| Formula | Case | Theory | Remark | Result |
|---|---|---|---|---|
| CHOH adsorbed on Ir(111) precovered with 2.9 PF3 per nm² | 1.03 nm² cell | rev-vdW-DF2 | this method missed its lab check on clean surfaces | E_f [CH4(g)/H2O(g)/H2(g) reference] 0.93 eV; change in adsorption energy relative to the clean surface (positive = weaker binding) -0.01 eV |
| Cp adsorbed on Si-terminated TaSi2(10-12) precovered with 15.7 Si per nm² | 1.53 nm² cell | optB88-vdW//rev-vdW-DF2 | the same calculation in rev-vdW-DF2 missed its lab check on clean surfaces; the layer has a lower arrangement that the search missed; the layer is metastable | reaction energy of formation from gaseous CH4 and gaseous H2 4.47 eV; change in adsorption energy relative to the clean surface (positive = weaker binding) -0.72 eV |
| SiHI2 adsorbed on Si-terminated IrSi(011) (axes b < a < c) precovered with 8.3 I per nm² | 1.57 nm² cell | optB88-vdW//rev-vdW-DF2 | the same calculation in rev-vdW-DF2 missed its lab check on clean surfaces; the layer rearranges into a higher form than its reference, and a lower one may exist; an adsorbed state may be short-lived | E_f [HI(g)/SiH4(g)/H2(g) reference] -0.60 eV; change in adsorption energy relative to the clean surface (positive = weaker binding) 2.78 eV |
| Ga vacancy near the Al2O3/In0.5Ga0.5As(110) interface | 5.0 Å into the In0.5Ga0.5As from interface 1, the upper (110) face of In0.5Ga0.5As against Al2O3, at a site bonded to 4 As, Fermi level at the VBM of In0.5Ga0.5As, against α-Ga | HISS | one site in one model; not converged with the cell's size; a hybrid's energy for a metal is a doubtful reference; not checked against measurements | formation energy of the -2 charge state 4.42 eV |
| O-site F in amorphous Ga-Zn mixed oxide ([Ga]:[Zn] = 5:1) | at an O site originally bonded to Ga at 1.81 Å, Ga at 1.92 Å, Zn at 2.02 Å, Fermi level at the conduction band minimum, against ½F2 and ½O2 | DD-PBE0 | a learned potential made the glass; not checked against measurements; one site in one model | energy required to form the defect in charge state +1 0.12 eV |
| O vacancy near the interface of orthorhombic Hf0.5Zr0.5O2(100) on amorphous Al2O3 | 1.9 Å into the amorphous Al2O3 from interface 2, at a site bonded to 3 Al, Fermi level at the VBM of orthorhombic Hf0.5Zr0.5O2, against O2 molecules | HISS | one site in one model; not converged with the cell's size; not checked against measurements | formation energy of the +1 charge state 3.25 eV; formation energy of the 0 charge state 6.97 eV |
| COOH adsorbed on the Rh(211) surface precovered with 2.8 × 10^14 CH2CHCH2/cm² | 1.07 nm² cell | optB88-vdW//rev-vdW-DF2 | the same calculation in rev-vdW-DF2 missed its lab check on clean surfaces | E_f [H2O(g)/CH4(g)/H2(g) reference] 1.05 eV; change in adsorption energy relative to the clean surface (positive = weaker binding) 0.16 eV |
| BH2 on F-precovered Mo(321) (10.8 F/nm²) | 1.11 nm² cell | rev-vdW-DF2 | this method missed its lab check on clean surfaces | reaction energy of formation from gaseous BH3 and gaseous H2 -1.43 eV; change in adsorption energy relative to the clean surface (positive = weaker binding) 1.32 eV |